Simulation summary

crystal, case, theory, remark, result
"p(2×1)-O/Mo(110) (0.5 ML, threefold hollow)", "surface Mo atom (bonded to H, 2 O and 10 Mo; 1.1 Å below the adsorbate-free surface's top heavy atom) beside reacted SiH4 (split into SiH3 (on O) and H (on Mo)), adsorption density 0.89 nm⁻²", r2SCAN ΔSCF on r2SCAN+rVV10 geometries, "its lab check passed, but had no case like this; other products may be lower", "binding energy of the Mo 3d5/2 photoemission line (zero at the Fermi level, calibrated using one measured line) 228.17 eV; Mo 3d5/2 binding energy shift relative to the substrate peak 0.28 eV; Mo 3d5/2 BE shift from the substrate line (initial-state part only) 0.39 eV; relaxation contribution to the Mo 3d5/2 chemical shift with respect to the substrate peak -0.11 eV"
bare Cu(111), "reaction HBpin → B(pin)* + H* (HBpin = pinacolborane), 0.88 nm² cell, gas at 10 Pa", transition-state theory on r2SCAN+rVV10, this method missed its lab check on sticking probabilities, kB T² d ln k/dT for the reaction from the adsorbed state at 250 °C 0.25 eV; log10 of the frequency factor for reaction of the adsorbed molecule in s⁻¹ at 250 °C 13.0; log10(k/s⁻¹) from the adsorbed state at 250 °C 10.6; log10 of the reverse rate constant in s⁻¹ at 250 °C 9.3; log10 of the fraction of impinging molecules that react at 250 °C -0.2